DFT results

| Crystal | Symmetry | System | Functional | Remark | Electron effective mass [electron masses] |
|---|---|---|---|---|---|
| Al₃AsGaPSb₂ | Cm | - | MS2 | doubtful | 0.31 |
| Cs₃H₄KS₂Se₂ | P1 | - | DFT-PBEsol | - | 0.37 |
| Au₂Ca₃P₂Sr | Cm | - | DFT-PBEsol | doubtful: it relaxed to a cell whose proportions differ from the given one's by over 8% | 0.48 |
| In₂Se₅ | C2/m | - | r2SCAN+D3(BJ) | - | 0.22 |
| CrMg₂N₄Sr | Pmn2₁ | - | MS-PBEl | doubtful | 2.46 |
| AsCuSe₂ | Pna2₁ | - | r2SCAN+D3(BJ) | - | 0.66 |
| ZrF4 | Ccce | sheet, 1 layer | AM05 | - | 2.12 |
| Mg4VO5 | I4/m | - | DFT-PBEsol | not the ground state | 0.35 |
| BiGaO3 | Pnma | - | r2SCAN+D3(BJ) | - | 0.77 |
| InAl3P3Sb | R3m | - | DFT (LDA) | - | 0.33 |
| CsTaP2O8 | C2/m | - | DFT (LDA) | - | 0.99 |
| AsCdGaS | R3m | - | MS-B86bl | - | 0.06 |